Simulation summary

compound	theory	nearest surface Si distance from adsorbate Ta [Å]	shortest bond from adsorbate Ta to surface Ta [Å]	nearest surface Ta distance from adsorbate C [Å]	nearest surface Ta distance from adsorbate H [Å]	intra-adsorbate Ta–C bond length [Å]	length of the longest C-H bond within the adsorbed species [Å]
Ta(CH3)Cl(ads) on TaSi2(10-12) with Si termination	rev-vdW-DF2	2.56	2.98	2.61	2.21	2.23	1.13